Calculated properties

At the HSE12 level, Sr2PdPt in R3m shows an elastic Debye temperature of 125.9 K. According to r2SCAN, orthorhombic Mg1 Zr3 in Cmcm has an elastic Debye temperature of 258.8 K. According to PBEsol, CsLiMgS2 in I-4m2 has an elastic Debye temperature of 272.9 K. At the PBEsol level, orthorhombic Al4 Mo1 Pt2 Ti1 in Pmmm shows an elastic Debye temperature of 343.1 K. According to PBEsol, monoclinic Ca2 F8 Sn1 in C2/m has an elastic Debye temperature of 368.2 K. According to r2SCAN, rhombohedral Ge4 Pb1 S1 Se4 in R3m has an elastic Debye temperature of 218.5 K. According to PET-OMAD-S (machine-learned potential), monoclinic Al2 Ga3 In1 P6 in Cm has an elastic Debye temperature of 393.4 K. At the PBEsol level, orthorhombic Al1 Mo5 in Cmmm shows an elastic Debye temperature of 408.9 K.